DFT results

* theta-tantalum mononitride, dilute Zr-for-Ta substitution: DFT (r2SCAN) dissolution energy at saturation 1.09 eV, solute-induced volume change 3.0 Å³ per solute atom